Calculated properties

formula	case	theory	remark	result
a free-standing (100) film of 6 cation layers cut from body-centred tetragonal (P42/mnm) AlN	indexed on a 5.3 × 5.3 × 3.1 Å cell, 2×1 cell, with 2 HF taken up on each face per 33 Å² cell	r2SCAN+rVV10	not checked against measurements	surface stress component parallel to the 6.19 Å lattice vector (positive = tensile) 0.30 N/m; in-plane surface stress normal to the 6.19 Å lattice vector (positive = tensile) 2.20 N/m; absolute shear surface stress along the 6.19 Å lattice vector 0.00 N/m
gaseous Fe(iPr-amd)2	name: bis(N,N'-diisopropylacetamidinato)iron	ωB97M-V//ωB97X-D3(BJ)	not checked against measurements	first vertical ionization energy 6.36 eV; IE_ad 6.12 eV